## PtHfSi (P6_3mc)
r2SCAN+rVV10 results
formation energy: -1.09 eV per atom

## Zr3CN (R32)
r2SCAN results
formation energy: -1.18 eV per atom

## SnGeBi2S5 (R3m)
LDA results
remark: doubtful: it includes the strain energy of another functional's geometry
formation energy: -0.35 eV per atom

## Ti8NbVCo2 (I4/mmm)
PET-OMat-S (machine-learned potential) results
remark: doubtful: it relaxed to a cell whose proportions differ from the given one's by over 8%
formation energy: -0.08 eV per atom

## Ti2MoHfN4 (Pmm2)
HSE06 results
formation energy: -1.37 eV per atom

## AlCa2LiO4 (I-42m)
r2SCAN results
formation energy: -2.89 eV per atom

## Ru2W2CN (Pm)
PET-OMat-S (machine-learned potential) results
formation energy: 0.11 eV per atom

## Sc2GeN (P6_3/mmc)
r2SCAN results
formation energy: -1.46 eV per atom

## AsPO2F6 (P-1)
r2SCAN+D3(BJ) results
formation energy: -2.37 eV per atom

## PtV2HfS8 (C2/m)
vdW-DF-cx results
remark: doubtful: it includes the strain energy of another functional's geometry
formation energy: -0.96 eV per atom

## InSnSe3 (P-31m)
rMS-RPBEl results
remark: doubtful: it includes the strain energy of another functional's geometry
formation energy: -0.30 eV per atom

## TaTlRb2Se4 (I-42m)
LDA results
formation energy: -0.90 eV per atom